Calculated properties

According to TM, the (100) face of K2MnI5 in I4mm, no. 107 (d_slab = 8.3 Å) has a computed band gap of 0.58 eV.
According to r2SCAN+SOC, the (101) face of V5Mo4Rh in P4/mmm, no. 123 (d_slab = 5.9 Å) has a computed band gap of 0.00 eV.
At the HSE06 hybrid DFT level, a (100)-cut slab of TiCo4Ge6 (about 9 Å thick, orientation given in the ordered crystal's axes, with palladium in place of the outermost cobalt) shows a computed band gap of 0.00 eV.
At the TM level, Y2Ni6AlTl3 in C2/m shows a computed band gap of 0.00 eV.
At the HSE06 hybrid DFT level, the (101) face of NaTlO2 in I41/amd, no. 141 (d_slab = 12.8 Å) shows a computed band gap of 2.13 eV.
At the HSE06 hybrid DFT level, V6WMn in P4/mmm, no. 123 shows a computed band gap of 0.00 eV.
At the HSE06 hybrid DFT level, the (110) face of Ru4RhPt3 in P4mm, no. 99 (d_slab = 5.7 Å) shows a computed band gap of 0.00 eV.
At the HSE06 hybrid DFT level, the (110) face of Mg3AgCu2 in P4/mmm, no. 123 (d_slab = 4.4 Å) shows a computed band gap of 0.00 eV.
According to PBEsol+DMFT, NbW2 in Cmmm, no. 65 has a computed band gap of 0.00 eV.
At the r2SCAN meta-GGA level, the (001) surface of BaPdIn in C2/m (22.8 Å film) shows a computed band gap of 0.00 eV.
According to HSE06 hybrid DFT, the (100) surface of TiPd5Cu2 in I4/mmm (7.9 Å film) has a computed band gap of 0.00 eV.
At the HSE06 hybrid DFT level, the (001) surface of HfS2 in Fd-3m (12.8 Å film) shows a computed band gap of 1.53 eV. Measurements on bulk HfS2 (C6) find a band gap of 1.96 eV (indirect).
At the DFT-LDA level, CdSbP in C2, no. 5 shows a computed band gap of 0.23 eV.
At the HSE06 hybrid DFT level, the (110) surface of MgHfPt2Bi2 in I-42d (9.1 Å film) (remark: doubtful) shows a computed band gap of 0.21 eV.
At the HSEsol level, the (010) face of In2Ga2As3Sb in Cm, no. 8 (d_slab = 4.2 Å) shows a computed band gap of 2.10 eV.
At the HISS+SOC level, ordered AlP0.4As0.6 in C2, no. 5 shows a computed band gap of 2.36 eV.